r²SCAN ΔSCF on r²SCAN+rVV10 geometries run on bare Rh(111), surface Rh atom (bonded to 9 Rh, and to Sn of the adsorbate; level with the adsorbate-free surface's top heavy atom) beside reacted Sn(NMe2)4 (split into C6H18N3Sn (on Rh) and C2H6N (on Rh)), coverage 1.01 per nm² (remark: its lab check passed, but had no case like this; other products may be lower) finished: core-level Rh 3d5/2 binding energy (from the Fermi level, calibrated to one measured line) = 307.03 eV, core-level Rh 3d5/2 binding-energy shift (relative to the substrate's own line) = -0.19 eV, initial-state part of the Rh 3d5/2 shift (relative to the substrate's own line) = -0.39 eV, final-state (screening) part of the Rh 3d5/2 shift (relative to the substrate's own line) = 0.20 eV